DD-r2SCAN run on wurtzite aluminum nitride (P63mc, No. 186), Ge-vacancy pair (Ge_Al–V_N), μ_tot(q = +1) = 1 μB, μ_tot(q = 0) = 0 μB finished: transition level above valence band (+1/0) = 4.04 eV, transition level below conduction band (+1/0) = 2.61 eV
r2SCAN with HSE06 band edges run on α-quartz germania (P3121, No. 152), Pt in an interstitial position (Pt_i) (remark: a lower state may be missing; spin-orbit coupling matters here, and is left out; less sure for a partly filled d or f shell; a charge may not be stable; the host's gap may be too narrow) finished: transition level above valence band (+1/0) = 2.92 eV, transition level below conduction band (+1/0) = 2.57 eV
DD-RSH-CAM run on rhombohedral lithium niobate (R3c, No. 161), K substituting for Nb (K_Nb) finished: transition level above valence band (+4/+2) = 2.18 eV, transition level below conduction band (+4/+2) = 4.02 eV, transition level above valence band (+2/0) = 2.62 eV, transition level below conduction band (+2/0) = 3.58 eV, transition level above valence band (0/-2) = 2.87 eV, transition level below conduction band (0/-2) = 3.32 eV
DFT-HSE06 run on monoclinic HfO2 (P21/c), C on O's site next to La on Hf's site, in its lowest form at each charge (remark: its two charges lie on unlike sites or axes; not checked against measurements) finished: transition level above valence band (-1/-2) = 3.67 eV, pressure coefficient of the transition level's height above the valence band (-1/-2) = 19 meV/GPa, pressure coefficient of the transition level's depth below the conduction band (-1/-2) = -19 meV/GPa
HISS run on β-silicon nitride (P63/m, No. 176), C-vacancy pair (C_Si–V_N), at the N site with 3 Si neighbors (average distance 1.74 Å), spin moment 1 μB in the -2 charge state and 0 μB in the -3 charge state, with the -2 charge state in a metastable structure (remark: it has rearranged away from the named sites; the same atoms are lower as another defect; this method missed its lab check) finished: transition level above valence band (-2/-3) = 4.35 eV, transition level below conduction band (-2/-3) = 2.27 eV
DFT-r2SCAN run on carbon (Fd-3m, No. 227), substitutional S atom (S_C), μ_tot(q = 0) = 0 μB, μ_tot(q = -1) = 1 μB (remark: one charge would lose its carrier to a band; this method missed its lab check) finished: transition level above valence band (0/-1) = 4.43 eV, transition level below conduction band (0/-1) = -0.07 eV
DFT-r2SCAN run on alpha-quartz silica (P3221, No. 154), C-K pair (C_Si–K_i), lowest formation energy configuration for each q (remark: not checked against measurements) finished: transition level above valence band (+1/0) = 4.33 eV
r2SCAN+rVV10 run on Y on Mo's site beside a vacancy of Se in free-standing monolayer 2H-MoSe2 (remark: such values missed their lab check) finished: transition level above valence band (-1/-2) = 1.64 eV, transition level below conduction band (-1/-2) = -0.07 eV, transition level relative to the vacuum level (-1/-2) = -3.94 eV
DFT-HSE06 run on GaAlSb2 (P-4m2, No. 115), Cr substituting for Ga (Cr_Ga), ordered alloy (remark: spin-orbit coupling matters here, and is left out; less sure for a partly filled d or f shell; a charge may not be stable; this method missed its lab check) finished: transition level above valence band (-1/-2) = 1.05 eV, transition level below conduction band (-1/-2) = 0.04 eV
DFT-HSE06 run on wurtzite beryllium oxide (P63mc, No. 186), F-vacancy pair (F_O–V_O), lowest formation energy configuration for each q (remark: its two charges lie on unlike sites or axes; not checked against measurements) finished: transition level above valence band (+1/0) = 7.12 eV, pressure coefficient of the transition level's height above the valence band (+1/0) = 10 meV/GPa, pressure coefficient of the transition level's depth below the conduction band (+1/0) = 40 meV/GPa
r2SCAN+rVV10 with HSE06 band edges run on 2H-molybdenum ditelluride, W in an interstitial position (W_i) (remark: not converged with the cell's size; a lower state may be missing; spin-orbit coupling matters here, and is left out; less sure for a partly filled d or f shell) finished: transition level above valence band (+1/-1) = 0.80 eV, transition level below conduction band (+1/-1) = 0.39 eV
DFT-HSE06 run on Al4Sb3As (P-43m, No. 215), Zr substituting for Al (Zr_Al), ordered alloy (remark: spin-orbit coupling matters here, and is left out; less sure for a partly filled d or f shell; this method missed its lab check) finished: transition level above valence band (+1/0) = 0.85 eV, transition level below conduction band (+1/0) = 0.57 eV
DD-r2SCAN run on diamond-cubic Ge (Fd-3m), Al on Ge's site next to S on Ge's site, net spin 1 μB at charge 0 and 0 μB at charge -1 (remark: it has rearranged away from the named sites) finished: transition level above valence band (0/-1) = 0.60 eV, transition level below conduction band (0/-1) = 0.10 eV
DD-RSH-CAM run on rhombohedral Bi2Se3 (R-3m), interstitial B (remark: a lower state may be missing; spin-orbit coupling matters here, and is left out; this method missed its lab check) finished: transition level above valence band (+3/+1) = 0.72 eV, transition level below conduction band (+3/+1) = 0.03 eV
DD-r2SCAN run on beta-gallium(III) oxide, Fe-Zn pair (Fe_Ga–Zn_Ga), lowest formation energy configuration for each q (remark: the spin is unsure; not checked against measurements) finished: transition level above valence band (+1/0) = 0.95 eV, pressure coefficient of the transition level's height above the valence band (+1/0) = 15 meV/GPa, pressure coefficient of the transition level's depth below the conduction band (+1/0) = 30 meV/GPa
DD-RSH-CAM run on MgZn3Se4 (P-43m, No. 215), Mo substituting for Zn (Mo_Zn), ordered alloy (remark: less sure for a partly filled d or f shell) finished: transition level above valence band (+2/+1) = 1.03 eV, transition level below conduction band (+2/+1) = 2.35 eV, transition level above valence band (+1/0) = 1.86 eV, transition level below conduction band (+1/0) = 1.51 eV, transition level above valence band (0/-1) = 2.90 eV, transition level below conduction band (0/-1) = 0.47 eV
DFT-HSE06 run on Ga3AlP4 (P-43m, No. 215), Co substituting for Ga (Co_Ga), ordered alloy (remark: less sure for a partly filled d or f shell; this method missed its lab check) finished: transition level above valence band (0/-1) = 0.27 eV, transition level below conduction band (0/-1) = 2.02 eV
DFT-r2SCAN run on 4H-silicon carbide, Al-Al pair (Al_Si–Al_Si), kk configuration on Si sites, total magnetic moment 2 μ_B for q = 0 and 1 μ_B for q = -1, metastable configuration for q = -1 (remark: the spin is unsure; a lower electronic state was found; this method missed its lab check) finished: transition level above valence band (0/-1) = 0.10 eV, transition level below conduction band (0/-1) = 2.51 eV
DFT-HSE06 run on MgZnSe2 (P-4m2), interstitial Ta, an ordered alloy (remark: a lower state may be missing; spin-orbit coupling matters here, and is left out; less sure for a partly filled d or f shell; the host's gap may be too narrow; this method missed its lab check) finished: transition level above valence band (+3/+2) = 0.60 eV, transition level below conduction band (+3/+2) = 2.34 eV, transition level above valence band (+2/+1) = 2.16 eV, transition level below conduction band (+2/+1) = 0.78 eV, transition level above valence band (+1/0) = 2.76 eV, transition level below conduction band (+1/0) = 0.18 eV
G₀W₀@r2SCAN + r2SCAN relaxation energies run on Ga7AlAs8 (F-43m), Ir on Al's site, an ordered alloy (remark: spin-orbit coupling matters here, and is left out; less sure for a partly filled d or f shell; a charge may not be stable; a lower state may be missing; not converged with the cell's size; not checked against measurements) finished: transition level above valence band (+2/+1) = 0.19 eV
r2SCAN+rVV10 with HSE06 band edges run on 1T-hafnium disulfide, Fe in an interstitial position (Fe_i) (remark: a lower state may be missing; less sure for a partly filled d or f shell) finished: transition level above valence band (+2/+1) = 1.13 eV, transition level below conduction band (+2/+1) = 0.73 eV, transition level above valence band (+1/0) = 1.38 eV, transition level below conduction band (+1/0) = 0.48 eV
PBEsol on r2SCAN geometries run on an extra Fe atom in amorphous HfO2, mean over cells' lowest sites (remark: not checked against measurements; a learned potential made the glass; charge or spin leaves the guest in some cells; this method may prefer other sites) finished: transition level above valence band (0/-1) = 3.40 eV
G₀W₀@r2SCAN + r2SCAN relaxation energies run on rhombohedral LAO (R-3c, No. 167), Mo substituting for Al (Mo_Al) (remark: less sure for a partly filled d or f shell; r2SCAN misplaces the host's 4f levels; the host's gap may be too narrow; not converged with the cell's size; not checked against measurements) finished: transition level above valence band (+3/+2) = 2.30 eV
HISS run on sapphire (aluminum oxide), N in an interstitial position (N_i), μ_tot(q = +1) = 2 μB, μ_tot(q = 0) = 1 μB (remark: the same atoms are lower as another defect; this method missed its lab check) finished: transition level above valence band (+1/0) = 2.97 eV, transition level below conduction band (+1/0) = 6.47 eV
DFT-HSE06 run on MgAl2O4 spinel (Fd-3m), vanadium (V, which isn't a vacancy) on Al's site (remark: less sure for a partly filled d or f shell; the host's gap may be too narrow; this method missed its lab check) finished: transition level above valence band (+2/+1) = 1.00 eV, transition level below conduction band (+2/+1) = 6.18 eV, transition level above valence band (+1/0) = 2.73 eV, transition level below conduction band (+1/0) = 4.45 eV, transition level above valence band (0/-1) = 5.07 eV, transition level below conduction band (0/-1) = 2.11 eV
DFT-HSE06 run on complex of substitutional Sb_B and a neighboring H adatom in an isolated h-BN monolayer (remark: such values missed their lab check) finished: transition level above valence band (+1/0) = 1.60 eV, transition level relative to the vacuum level (+1/0) = -4.97 eV, transition level above valence band (0/-1) = 4.45 eV, transition level relative to the vacuum level (0/-1) = -2.12 eV
DFT-HSE06 run on silicon-I, S-Sn pair (S_Si–Sn_Si), lowest formation energy configuration for each q finished: transition level above valence band (+2/+1) = 0.59 eV, pressure coefficient of the transition level's height above the valence band (+2/+1) = -3 meV/GPa, pressure coefficient of the transition level's depth below the conduction band (+2/+1) = -14 meV/GPa
HISS run on InGaZnO4 (P2/m), Mg on Zn's site next to interstitial F, with its cations ordered, net spin 2 μB at charge +1 and 1 μB at charge 0, in a metastable form at charge 0 (remark: the same atoms are lower as another defect; the spin is unsure; this method missed its lab check) finished: transition level above valence band (+1/0) = 0.92 eV, transition level below conduction band (+1/0) = 3.13 eV
DD-r2SCAN run on rutile TiO2 (P42/mnm), Tc on Ti's site, net spin 2 μB at charge -1 and 3 μB at charge -2 (remark: depends on the cell's size) finished: transition level above valence band (-1/-2) = 3.09 eV, transition level below conduction band (-1/-2) = 0.39 eV
DD-RSH-CAM + a hydrogenic model with r2SCAN's band mass run on Bi3SbTe6 (R-3m, No. 166), I substituting for Te (I_Te), ordered compound, not a random alloy, Wyckoff site 3a, 6 × Bi at d_avg = 3.26 Å (remark: spin-orbit coupling matters here, and is left out; this method missed its lab check) finished: transition level above valence band (+1/0) = 0.56 eV, transition level below conduction band (+1/0) = 0.00 eV
DD-r2SCAN run on bixbyite indium(III) oxide, Mo-Zn pair (Mo_In–Zn_In), lowest formation energy configuration for each q (remark: not checked against measurements) finished: transition level above valence band (+2/+1) = 2.25 eV, pressure coefficient of the transition level's height above the valence band (+2/+1) = -10 meV/GPa, pressure coefficient of the transition level's depth below the conduction band (+2/+1) = 46 meV/GPa
DFT-r2SCAN run on zinc blende ZnS (F-43m, No. 216), Sc substituting for Zn (Sc_Zn), μ_tot(q = +1) = 0 μB, μ_tot(q = 0) = 1 μB (remark: this method missed its lab check) finished: transition level above valence band (+1/0) = 2.63 eV, transition level below conduction band (+1/0) = 0.08 eV; vs lab value: ZnS (phase not stated): defect level below the conduction band = 0.35 eV (for Sc, donor, on Zn site), defect level below the conduction band = 0.35 eV (for Sc, donor, Zn site)